## CuSbTe [No. 198], tellurium-site bromine (Br(Te)), 1 of 8 replaced
PBEsol results
N(E) within ~0.4 eV of EF: 0.493 states/eV per atom